First-principles data

1. triclinic Na$_6$(BO$_4$)(BO$_3$) (No. 2), (1-10) face: DFT (r2SCAN) (remark: perhaps lowered by a distortion) E$_{surf}$ 0.5 J/m²
2. trigonal Ga$_2$AlS$_4$ (No. 164): r²SCAN+rVV10 density 3.43 g/cm³
3. tetragonal ordered Mg$_{0.75}$Cd$_{0.25}$O (No. 139): DFT (r2SCAN) enthalpy of formation -2.4 eV/atom
4. orthorhombic La$_2$MgTe$_3$Se (No. 62): hybrid DFT (HSE06) calculated band gap 2.5 eV
5. orthorhombic GdV$_3$O$_6$ (No. 62): DFT (r2SCAN) (remark: the magnetic order is undecided) highest magnetic moment on any atom 6.84 μB, magnetization 0.00 T, E(lowest non-FM order) − E(FM) -19 meV per magnetic atom
6. orthorhombic DyAl$_3$C$_3$(102) slab (No. 62): r²SCAN+rVV10 E$_{surf}$ 2.2 J/m²
7. rhombohedral HfNb$_3$O$_6$(10-11) slab (No. 148): DFT (r2SCAN) (remark: on (10−11), C next to Hf, H to O) dissociative adsorption barrier of gas-phase CH$_4$ (r2SCAN) 0.76 eV, DFT-r2SCAN reaction barrier for CH$_4$ dissociation from the adsorbed molecular precursor 1.12 eV, r2SCAN saddle-point energy for CH$_4$ dissociation 0.76 eV, adsorption energy ΔE$_{ads}$ of CH$_4$ dissociated into neighboring fragments, calculated with r2SCAN -0.04 eV
8. orthorhombic Ti$_3$TcRu$_2$ (No. 65): DFT (r2SCAN) volume 15 Å³ per atom
9. triclinic NiCr$_3$Ru$_4$(BO$_3$)$_8$ (No. 2), neutral O vacancy defect: DFT (r2SCAN) total magnetic moment change ΔM upon vacancy formation -1.89 μB
10. triclinic Li$_3$Cu$_3$Zn$_2$Al$_6$SeS$_{13}$ (No. 1): DFT (r2SCAN) total magnetic moment per atom 0.0 μB/atom
11. triclinic K$_4$MnNb$_2$Te$_8$ (No. 2): r²SCAN+rVV10 compression modulus 15 GPa
12. orthorhombic ordered Mg$_{0.5}$Zn$_{0.5}$O (No. 59): DFT (r2SCAN) energy gain upon hole self-trapping 0.31 eV, hole polaron level depth (ε$_{pol}$ − E$_{VBM}$) 1.25 eV
13. tetragonal ordered Mg$_{0.75}$Zn$_{0.25}$S (No. 121): HSEsol volume 22 Å³ per atom
14. monoclinic LiSr$_2$Zn$_2$GaN$_4$ (No. 4): DFT (r2SCAN) enthalpy of formation -0.6 eV/atom
15. monoclinic Nb$_5$V$_7$O$_{30}$ (No. 3): r²SCAN+rVV10 shear modulus μ 49 GPa, Young's modulus (Y) 111 GPa
16. tetragonal LiSbN$_2$ (No. 141): r²SCAN+rVV10 total magnetic moment per atom 0.0 μB/atom
17. HgBe2Te3 (I-4m2): r²SCAN+rVV10 density 6.37 g/cm³, cohesive energy E$_c$ 2.98 eV/atom
18. NaSrTeF (P4/nmm): r²SCAN+rVV10 compression modulus 40 GPa
19. monoclinic Cu$_7$Pd$_{24}$InS$_{14}$ (No. 8): DFT (r2SCAN) volume 15 Å³ per atom
20. cubic As$_2$S$_3$ (No. 206): hybrid DFT (HSE06) calculated band gap 2.5 eV [measured: As2S3 (amorphous, glass): band gap = 2.5 eV]
21. RbBa4Nb11O22 (P4/mmm): DFT (r2SCAN) mean surface energy of the equilibrium morphology 0.34 J/m², fractional area of the dominant set of symmetry-equivalent faces on the Wulff polyhedron 80 %, Wulff shape flatness 7.96, elongation of the crystal's equilibrium form 1, formation energy E$_f$ of 5 nm NPs -2.721 eV/atom
22. cubic YCu$_4$In (No. 216), without spin polarization: DFT (r2SCAN) compression modulus 116 GPa
23. rhombohedral PtCu$_2$Be$_8$Zn(01-12) slab (No. 160): DFT (r2SCAN) E$_{surf}$ 2.1 J/m²
24. triclinic BiHgF$_8$ (No. 2): HSE06+D3 enthalpy of formation -1.5 eV/atom